PBEsol ΔSCF on r2SCAN+rVV10 geometries predicts that a surface O atom (bonded to 2 Hf, and to Ti of the adsorbate; level with the adsorbate-free surface's top heavy atom; one of 2 alike) beside the adsorbed product of the step TiCl3* → TiCl2* + Cl* (earlier: TiCl4 dissociates at its bond to Cl) on clean m-HfO2(-111) (0.76 nm⁻² coverage) (remark: its lab check passed, but had no case like this; the product may have lower forms) has a core-level O 1s binding energy (from the vacuum level of the adsorbate-free surface, calibrated to one measured line) of 536.27 eV and a core-level O 1s binding-energy shift (relative to the substrate's own line) of 0.62 eV.